Calculated properties

## (101) surface of α-cristobalite SiO₂ with a single-silanol density of 4.9 nm⁻², C atom (in C8H21HfO4; bonded to 2 H, O and C; C-O 1.45 Å, C-C 1.51 Å) of reacted Hf(OEt)4 (turned into C8H21HfO4 (with H from the slab, on O)), coverage 0.61 per nm²
HSE06 ΔSCF on r2SCAN+rVV10 geometries results
remark: not checked against measurements; other products may be lower
core-level C 1s binding-energy shift (relative to C bonded to 2 H, O and C in gaseous Hf(OEt)4): 0.31 eV

## hydroxylated α-Al2O3(0001), with 15.3 bridging OH per nm², C atom (bonded to H and 2 C; one of 6 alike) of intact adsorbed Mg(EtCp)2, coverage 0.73 per nm²
r2SCAN ΔSCF on r2SCAN+rVV10 geometries results
remark: not checked against measurements; partly dissociated, with a bond stretched by over 18%
core-level C 1s binding-energy shift (relative to C bonded to H, 2 C and Mg in gaseous Mg(EtCp)2, a mean over 6 such atoms): -2.93 eV
initial-state part of the C 1s shift (relative to C bonded to H, 2 C and Mg in gaseous Mg(EtCp)2, a mean over 6 such atoms): -1.99 eV
final-state (screening) part of the C 1s shift (relative to C bonded to H, 2 C and Mg in gaseous Mg(EtCp)2, a mean over 6 such atoms): -0.94 eV

## Si(100)-(2×1) with every dimer capped by one NH₂ and one H, the NH₂ groups aligned on one side of the row, C atom (bonded to 3 H and Al; one of 3 alike) of intact adsorbed AlMe3, coverage 0.85 per nm²
r2SCAN ΔSCF on r2SCAN+rVV10 geometries results
remark: not checked against measurements
ΔBE(C 1s) vs. C bonded to 3 H and Al in AlMe3(g): -2.39 eV
C 1s BE shift (initial-state only, vs. C bound to 3 H and Al in Me3Al gas): -0.94 eV
screening contribution to the C 1s CLS relative to gas-phase trimethylaluminum (C bonded to 3 H and Al): -1.45 eV

## atomistic model 4 of SiO₂ on the basal planes of 4H-SiC, C atom (bonded to 1 C at 1.65 Å and 3 Si at 1.89 to 2.00 Å; 2.1 Å from the defect's centre; 1.3 Å into the 4H-SiC from the interface at the Si face (0001) of 4H-SiC) at a regular C-C bond with added 2 F (charge -2; 0.2 Å into the amorphous SiO2 from the interface at the Si face (0001) of 4H-SiC) in a stack
r2SCAN ΔSCF on HSE06 geometries results
remark: atoms' shifts narrowly missed their lab check; one small model of the interface; the passivant doesn't stay bonded at the defect
C 1s BE shift (reference: mean peak position inside defect-free 4H-SiC): -0.44 eV

## clean m-ZrO₂(1̄11), C atom (in C2F3O2; bonded to 3 F and C) of reacted CF3COOH (split into C2F3O2 (on Zr) and H (on O)), coverage 0.75 per nm²
PBEsol ΔSCF on r2SCAN+rVV10 geometries results
remark: not checked against measurements; other products may be lower
C 1s binding energy shift relative to C bonded to 3 F and C in gas-phase CF₃COOH: -1.80 eV

## clean AlN(101̄0) surface, C atom (bonded to O and 2 C) of intact adsorbed hexafluoroacetylacetone (enol), coverage 1.08 per nm²
r2SCAN ΔSCF on r2SCAN+rVV10 geometries results
remark: not checked against measurements; at best metastable, as a reacted form is lower; less sure, as electrons probably drifted into a level that the hole pulls down
XPS chemical shift of C 1s referenced to C bound to O and 2 C in gaseous Hhfac, with bond lengths to heavy atoms of 1.23, 1.43 and 1.54 Å: -2.66 eV
final-state (screening) part of the C 1s shift (relative to C bonded to O and 2 C in gaseous Hhfac, 1.23, 1.43 and 1.54 Å from its heavy neighbours): -1.39 eV

## clean (0001) surface of β-Si₃N₄, C atom (bonded to 3 H and C; C-C 1.54 Å; one of 3 alike) of intact adsorbed W(NtBu)2(NMe2)2, coverage 0.67 per nm²
PBEsol ΔSCF on r2SCAN+rVV10 geometries results
remark: not checked against measurements; the surface is metastable, as it has a lower form; partly dissociated, with a bond stretched by over 18%
core-level C 1s binding-energy shift (relative to C bonded to 3 H and C in gaseous W(NtBu)2(NMe2)2): 1.10 eV

## (0001) face of hexagonal-phase La₂O₃ after hydroxylation, with OH at an areal density of 10.0 nm⁻², C atom (bonded to N and 2 C) of intact adsorbed aniline, coverage 0.83 per nm²
HSE06 ΔSCF on r2SCAN+rVV10 geometries results
remark: not checked against measurements; one of several forms of this termination; the surface is metastable, as it has a lower form; a bond of the surface opens; a little less sure, as it converged slowly
C 1s BE shift from C bonded to N and 2 C in aniline vapor: -0.96 eV

## clean m-HfO₂(001), C atom (bonded to 2 H, C and Ga, and to Hf of the surface) of intact adsorbed GaEt3, coverage 0.95 per nm²
PBEsol ΔSCF on r2SCAN+rVV10 geometries results
remark: not checked against measurements; the surface is metastable, as it has a lower form
C 1s CLS relative to C bonded to 2 H, C and Ga in gas-phase TEGa: -0.24 eV

## Ru(0001) with one hcp-bound O atom per four top-layer Ru atoms (2×2 periodicity), C atom (bonded to 3 H and C, and to Ru of the surface) of intact adsorbed Mo(NtBu)2(NMe2)2, coverage 0.57 per nm²
PBEsol ΔSCF on r2SCAN+rVV10 geometries results
remark: not checked against measurements
core-level C 1s binding-energy shift (relative to C bonded to 3 H and C in gaseous Mo(NtBu)2(NMe2)2, after adding the adsorbate-free surface's work function): -0.36 eV

## bare Mo(110), C atom (bonded to 3 H and Si; one of 3 alike) of intact adsorbed SiMe3(OH), coverage 0.89 per nm²
r2SCAN ΔSCF on r2SCAN+rVV10 geometries results
remark: not checked against measurements
core-level C 1s binding-energy shift (relative to C bonded to 3 H and Si in gaseous SiMe3(OH), after adding the adsorbate-free surface's work function): -0.85 eV
initial-state part of the C 1s shift (relative to C bonded to 3 H and Si in gaseous SiMe3(OH), after adding the adsorbate-free surface's work function): 1.15 eV
final-state (screening) part of the C 1s shift (relative to C bonded to 3 H and Si in gaseous SiMe3(OH), after adding the adsorbate-free surface's work function): -2.00 eV

## W(110) (clean surface), C atom (bonded to 3 H and C) of intact adsorbed RuCpEt(CO)2, coverage 0.88 per nm²
r2SCAN ΔSCF on r2SCAN+rVV10 geometries results
remark: not checked against measurements
core-level C 1s binding-energy shift (relative to C bonded to 3 H and C in gaseous RuCpEt(CO)2, after adding the adsorbate-free surface's work function): -0.65 eV
initial-state part of the C 1s shift (relative to C bonded to 3 H and C in gaseous RuCpEt(CO)2, after adding the adsorbate-free surface's work function): 1.27 eV
final-state (screening) part of the C 1s shift (relative to C bonded to 3 H and C in gaseous RuCpEt(CO)2, after adding the adsorbate-free surface's work function): -1.92 eV

## Co(0001) (clean surface), C atom (bonded to 3 H and C; one of 3 alike) of intact adsorbed NEt3, coverage 1.19 per nm²
r2SCAN ΔSCF on r2SCAN+rVV10 geometries results
remark: not checked against measurements; the hole is probably overscreened in this small cell
core-level C 1s binding-energy shift (relative to C bonded to 3 H and C in gaseous NEt3, after adding the adsorbate-free surface's work function): -0.62 eV
final-state (screening) part of the C 1s shift (relative to C bonded to 3 H and C in gaseous NEt3, after adding the adsorbate-free surface's work function): -2.29 eV

## Si₀.₅Ge₀.₅(100) passivated with OH on the Si end and H on the Ge end of every dimer, switching sides from one dimer to the next in the row, C atom (in C2H5Zn; bonded to 3 H and C) of reacted ZnEt2 (split into C2H5Zn (on Ge and O) and C2H5 (on Si)), coverage 0.82 per nm²
HSE06 ΔSCF on r2SCAN+rVV10 geometries results
remark: not checked against measurements; one random arrangement of the alloy; other products may be lower
core-level C 1s binding-energy shift relative to C bonded to 3 H and C in gaseous ZnEt2: -0.78 eV

## Cu(111) (clean surface), C atom (in CO; bonded to O, and to 3 Cu of the surface) of the adsorbed product of the step Ni(CO)4 → Ni(CO)3* + CO*, coverage 1.14 per nm²
r2SCAN ΔSCF on r2SCAN+rVV10 geometries results
remark: not checked against measurements; the product may have lower forms
C 1s BE shift (adsorbate-free surface WF added, ref. C bound to O and Ni in Ni(CO)₄ gas): -3.55 eV
initial-state part of the C 1s shift (relative to C bonded to O and Ni in gaseous Ni(CO)4, after adding the adsorbate-free surface's work function): 0.16 eV
final-state (screening) part of the C 1s shift (relative to C bonded to O and Ni in gaseous Ni(CO)4, after adding the adsorbate-free surface's work function): -3.71 eV